DFT results

Within r2SCAN, GdLu3S6 (gadolinium lutetium sulfide) (P2_1/m, monoclinic) (remark: without LO-TO splitting) is found to have an ω_max(Γ) of 354 cm^-1.
Within r2SCAN + SOC, n-type carriers in CdC2H3PO3·H2O (Pmn2_1, orthorhombic) is found to have a Seebeck coefficient α for a doping density of 1e+18/cm³ at 900 K of -773 μV/K, a Seebeck coefficient α for a doping density of 1e+19/cm³ at 900 K of -574 μV/K, a Seebeck coefficient α for a doping density of 1e+20/cm³ at 900 K of -376 μV/K and a Seebeck coefficient α for a doping density of 1e+21/cm³ at 900 K of -182 μV/K.
Hg1201 (Ba2CuHgO4) (P4/mmm, tetragonal) was studied in HSE06, where its clamped-ion dielectric permittivity ε(∞) equals 4.17, its real part of the refractive index equals 2.04, its refractive index anisotropy (Δn) equals 0.107, its reflectivity below the band gap equals 0.117 and its electronic polarizability α_e equals 17.8 Å³ per formula unit.
Within r2SCAN and HSE06, mcbirneyite (copper(II) orthovanadate) is found to have a clamped-ion dielectric permittivity ε(∞) of 4.37, a lattice contribution to the static dielectric constant of 4.56, a real part of the refractive index of 2.09, a refractive index anisotropy (Δn) of 0.257, a reflectivity below the band gap of 0.124 and an electronic polarizability α_e of 19.6 Å³ per formula unit.